First-principles data

Within HSE06, the P(N)-P(N) complex in wurtzite GaN in P6_3mc, No. 186 (charge +1, spin 1/2, about Cs symmetry, nucleus: P with 4 Ga at 2.23 to 2.29 Å, part of the defect and with the most spin, mean of 2 alike) (remark: this charge is never the stable one; the isotropic part lacks core polarization) is found to have an eigenvalue of A(³¹P) closest to zero of 31.6 MHz, a ³¹P principal hyperfine coupling constant (intermediate in magnitude) of 34.8 MHz and a largest-magnitude eigenvalue of A(³¹P) of 393 MHz.

The B(Si)-P(Si) complex in HfSiO4 in I4_1/amd, No. 141 (charge -1, spin 1/2, about C1 symmetry, nucleus: P with 4 O at 1.60 to 1.68 Å, part of the defect and with the most spin) was studied in HSE06 (remark: this charge is never the stable one; the isotropic part lacks core polarization), where its eigenvalue of A(³¹P) closest to zero equals 2792 MHz, its ³¹P principal hyperfine coupling constant (intermediate in magnitude) equals 2833 MHz and its largest-magnitude eigenvalue of A(³¹P) equals 3205 MHz.

Tc replacing Ga in GaP (charge -1, spin 1/2, about C3v symmetry, nucleus: P with 1 Tc at 2.29 Å and 3 Ga at 2.34 to 2.37 Å, 2.29 Å from the atom with the most spin, mean of 3 alike) was studied in HSE06 (remark: the isotropic part lacks core polarization), where its eigenvalue of A(³¹P) closest to zero equals -39.3 MHz, its ³¹P principal hyperfine coupling constant (intermediate in magnitude) equals -43.4 MHz and its largest-magnitude eigenvalue of A(³¹P) equals -43.6 MHz.

The C(N)-P(Si) complex in sinoite (Si2N2O) (charge +1, spin 1/2, about C1 symmetry, nucleus: P with 1 O at 1.56 Å, 2 N at 1.63 to 1.65 Å and 1 C at 1.73 Å, part of the defect, 1.73 Å from the atom with the most spin) was studied in HSE06 (remark: the isotropic part lacks core polarization), where its eigenvalue of A(³¹P) closest to zero equals -74.5 MHz, its ³¹P principal hyperfine coupling constant (intermediate in magnitude) equals -82.4 MHz and its largest-magnitude eigenvalue of A(³¹P) equals -90.2 MHz.